First-principles data

## F-43m SiGe containing 3.7×10²⁰ cm⁻³ of In_Ge defects (1.56% of Ge sites), chemically ordered alloy, periodic neutral impurities, r2SCAN lattice of the undoped host, spin-orbit coupling neglected
r²SCAN results
remark: not checked against measurements
change in VBM energy due to doping, with the host atom cores as reference: 0.106 eV
remaining spectral weight at the top of the valence band: 89 %
In character at the top of the valence band: 4.6 %
doping-induced conduction band edge shift (aligned at the host cores): 0.027 eV
spectral weight retained by the conduction band edge: 99 %
projection of the CBM state onto In: 0.5 %